How well do first-principles methods describe Y2BiO2 (I4/mmm)?

Lattice constant c
- calculated, DFT (PBE): 13.58 Å
- calculated, r2SCAN meta-GGA: 13.49 Å
- calculated, DFT (PBEsol): 13.35 Å
- expt.: 13.278 Å (ThCr2Si2 type, polycrystal, nominal O content x = 2.0, excess interstitial O, powder XRD Rietveld)

Lattice constant a
- calculated, DFT (PBE): 3.888 Å
- calculated, DFT (PBEsol): 3.836 Å
- calculated, r2SCAN meta-GGA: 3.869 Å
- expt.: 3.873 Å (ThCr2Si2 type, polycrystal, nominal O content x = 1.1, reductive, powder XRD Rietveld)
- expt.: 3.874 Å (ThCr2Si2 type, polycrystal, post-oxidized with Y2O3, excess O incorporated, powder XRD Rietveld)
- expt.: 3.873 Å (ThCr2Si2 type, polycrystal, nominal O content x = 2.0, excess interstitial O, powder XRD Rietveld)

Band gap
- calculated, r2SCAN+D4: 0.00 eV
- calculated, r2SCAN-L: 0.00 eV
- calculated, vdW-DF: 0.00 eV
- calculated, r2SCAN+SOC: 0.00 eV
- calculated, SCAN+rVV10: 0.00 eV
- calculated, DFT (PBE): 0.00 eV
- calculated, LAK: 0.00 eV
- calculated, optB88-vdW: 0.00 eV
- calculated, r2SCAN meta-GGA: 0.00 eV
- calculated, vdW-DF3-opt1: 0.00 eV
- calculated, DFT-LDA: 0.00 eV
- calculated, DFT (PBEsol): 0.00 eV
- calculated, rev-vdW-DF2: 0.00 eV
- calculated, HSE06 hybrid DFT: 0.00 eV
- expt.: 0 eV (a metal, no gap)